Computed values

DFT-r2SCAN run on S₂Te₂VW, free-standing 2D crystal, at the lattice parameters of WMoS₂Te₂ finished: net magnetic moment = 0.11 μB per atom